{"compound": "solid Bi(C7H14NS2)3 (C7H14NS2 has SMILES CCCCN(CC)C(=S)[S-])", "system": "molecular crystal, space group P-1, 2 formula units per primitive cell", "method": "r²SCAN-D4//rev-vdW-DF2", "remark": "the same calculation in rev-vdW-DF2 missed its lab check on differences between like compounds", "sublimation enthalpy ΔH_sub at 298 K [kJ mol⁻¹]": 229.0}
{"compound": "solid Lu(C2H12B2N)3(thf) (C2H12B2N has SMILES [BH3-][N+]([BH3-])(C)C)", "system": "molecular crystal, SG P21/c, 4 f.u./primitive cell", "method": "rev-vdW-DF2", "remark": "this method missed its lab check on differences between like compounds; this functional's sublimation energies depend on the pseudopotentials", "sublimation enthalpy ΔH_sub at 298 K [kJ mol⁻¹]": 156.4}
{"compound": "solid Ti(C₁₂H₂₃P)₂Cl₄ (SMILES of C₁₂H₂₃P: C₁CCC(PC₂CCCCC₂)CC₁)", "system": "molecular crystal, SG P21/c, 2 f.u./primitive cell", "method": "r²SCAN+rVV10//rev-vdW-DF2", "remark": "the same calculation in rev-vdW-DF2 missed its lab check on differences between like compounds", "sublimation enthalpy ΔH_sub at 298 K [kJ mol⁻¹]": 208.4}
{"compound": "solid Fe(C5H4Me)2", "system": "molecular crystal, SG P21/c, 4 f.u./primitive cell", "method": "rev-vdW-DF2", "remark": "this method missed its lab check on differences between like compounds; this functional's sublimation energies depend on the pseudopotentials", "sublimation enthalpy ΔH_sub at 298 K [kJ mol⁻¹]": 86.9}
{"compound": "solid Ti(C4H12AsClN2)(NMe2)Cl3 (C4H12AsClN2 has SMILES CN(C)[As](Cl)N(C)C)", "system": "molecular crystal, SG P21/c, 4 f.u./primitive cell", "method": "r²SCAN+rVV10//rev-vdW-DF2", "remark": "the same calculation in rev-vdW-DF2 missed its lab check on differences between like compounds", "sublimation enthalpy ΔH_sub at 298 K [kJ mol⁻¹]": 129.5}